Computed values

An O atom (bonded to 1 Ga and 2 Zn; 3.27 Å from the defect) at an O vacancy holding one H (charge -1; as H on metal; the missing O was bonded to 1 Ga and 2 Zn; nearest metals Zn at 1.4 Å, Ga at 1.6 Å, Zn at 2.3 Å, Zn at 3.2 Å and Zn at 3.3 Å) in amorphous oxide of Ga and Zn in the atomic ratio 1:2 was studied in LAK on r2SCAN geometries (remark: such values missed their lab check; a learned potential made the glass; metals trap two of the electrons, and in HSE06 such forms are almost never as stable as charge +1), where its quadrupole coupling C_Q of ¹⁷O equals 2.64 MHz.
An O atom (bonded to 1 In and 2 Ga; 2.50 Å from the defect) at interstitial H (charge -1; as H on metal; nearest metals Ga at 1.8 Å, In at 1.9 Å, Ga at 2.8 Å, Ga at 3.0 Å and Zn at 3.2 Å) in amorphous oxide with a metal composition of In:Ga:Zn = 1:4:1 was studied in HSE06 on r2SCAN geometries (remark: such values missed their lab check; a learned potential made the glass; usually not the lowest form at this charge), where its quadrupole coupling C_Q of ¹⁷O equals 5.59 MHz.